Compound	Case	Theory	Remark	Shortest Zn–S bond [Å]	Longest Zn–S bond length [Å]	r(Zn_surf–Br_ads) [Å]
zinc-blende ZnS(110), with one H2S for each top Zn, a third of them split into SH and H	surface Zn atom (bonded to 3 S, and to Br of the adsorbate; 2.0 Å below the adsorbate-free surface's top heavy atom) beside reacted HBr (split into Br (on Zn) and H (on S)), coverage 0.82 per nm²	r²SCAN+rVV10	the surface is metastable, as it has a lower form; other products may be lower	2.32	2.35	2.44